Computed values

formula  case  method  remark  result
HF + Si(OH)(NHSiH3)3 → SiH3(NH2) + SiF(OH)(NHSiH3)2 (in water)  undissociated molecules at 1 mol/L in pure water, no explicit solvent  r2SCAN-D4/SMD//B3LYP-D4  checked against only a few measurements; the continuum hydrates HF too weakly  Gibbs free energy of reaction at 25 °C -79.8 kJ mol⁻¹
gas-phase ion-pair formation e⁻ + Hdmae → dmae⁺ (rearranged) + H⁻ + e⁻  parent molecule: 2-dimethylaminoethanol, dmae: 2-dimethylaminoethoxyl radical  PBE0-D3(BJ)//ωB97X-D3(BJ)  not checked against measurements  0 K thermochemical threshold energy 8.64 eV
Y_Hf–V_O pair at the 180° domain wall lying in the (010) plane of the polar o-phase (Pca2₁) of HfO2  with the tetragonal pattern reversed and the polar layers in register, which is locally Pbca, charge +1, defect at (0, 0, 0) and (0.25, -0.25, -0.25) of the non-polar parent's cell, 3-fold O site, one defect per 53 Å² of wall, wall moving with oxygen crossing the cation plane  PBEsol on r2SCAN+rVV10 geometries  not checked against measurements; the defect partly reverses its neighbours; the defect changes its form as the wall passes; a layer can be half reversed, so the wall's places are only nominal; a lower path may be missing; uncorrected for its images' field, which can attract the wall  barrier to the wall stepping through the defect in the more favorable direction 1.012 eV; energy barrier for the domain wall to step through the defect in the harder direction 1.231 eV; maximum cumulative energy rise as the domain wall passes the defect, easier direction 1.257 eV; ΔE_barrier for the DW to pass the defect, overall, harder direction 1.324 eV
loss of one H atom from adsorbed BH3 to the Ir(111) surface, leaving BH2* and H*, at a fluorine precoverage of 7.8 atoms per nm²  1.03 nm² cell  optB88-vdW//rev-vdW-DF2  not checked against measurements  reaction energy for separately adsorbed reactants and products 0.17 eV
NH3-mediated Si–O bond scission in the SiO2 model cluster Si(OH)2F-OSiH3 in water  3 further explicit waters, etchant at 1 mol/L, an alternative to the lowest path found, associative path  DLPNO-CCSD(T)/CBS//B3LYP-D4 plus ωB97M-V/SMD solvation  this method missed its lab check  Gibbs free energy barrier at 25 °C (largest rise from the reactants or any preceding minimum) 117.0 kJ mol⁻¹
one Hf atom on free-standing pristine monolayer 1T-TiS2  -  r2SCAN+rVV10  not checked against measurements; a lower state that displaces an atom of the sheet isn't counted  through-sheet diffusion barrier from the deepest site 1.65 eV
gaseous NiCl2(SMe2)  name: dichloro(dimethyl sulfide)nickel  PBE0-D3(BJ)//ωB97X-D3(BJ)  not checked against measurements  vertical ionization potential 9.27 eV; vertical first electron affinity 1.97 eV; AEA 2.08 eV; negative-ion vertical detachment energy 2.23 eV
cuprite (Cu2O)  As_Cu  r²SCAN  the spin is unsure  local magnetic moment on the As atom in charge state -1, within its PAW sphere 0.15 Bohr magnetons
silicon (100) surface, initially bare with p(2×2) buckled dimers, after adsorption of 5.1 × 10¹⁴ HBr molecules/cm²  removal of one surface atom as SiHBr(g), 1.18 nm² cell  HSE06//r2SCAN+rVV10  not checked against measurements; a rebuilt layer, which a real surface needn't reach; an upper bound  removal energy at the easiest site found, with any ligands taken from the surface 3.75 eV
dissociation of adsorbed CH2CCHC into adsorbed CHCCHC and H on Co(0001)  -  RPBE//rev-vdW-DF2  not checked against measurements  reaction energy for separately adsorbed reactants and products -0.32 eV
Cu adatom on Al(100)  -  r2SCAN+rVV10  this method missed its lab check on barriers  lowest hopping diffusion barrier 1.125 eV; Ea for exchange with a surface atom 0.350 eV
amorphous indium gallium zinc oxide with an atomic ratio of In:Ga:Zn = 1:3:2  O atom (bonded to 2 In and 1 Ga; to 1 In and 2 Ga without the defect; 3.01 Å from the defect) at an O vacancy holding one H (charge -1; as H on metal; the missing O was bonded to 3 Ga and 1 Zn; nearest metals Ga at 2.0 Å, Ga at 2.2 Å, Ga at 2.4 Å, Zn at 2.4 Å and Ga at 3.0 Å)  r²SCAN  not checked against measurements; a learned potential made the glass; it may ionize in a larger cell; metals trap two of the electrons, and in HSE06 such forms are almost never as stable as charge +1; includes a lasting rearrangement of the glass; without the cell's charged background, about 0.2 eV higher per unit of positive charge; with the core hole its sign may differ  initial-state ΔBE(O 1s) vs. the O mean in the defect-free film -0.05 eV; initial-state contribution to the O 1s binding energy shift, referenced to the same atom with no defect present -0.03 eV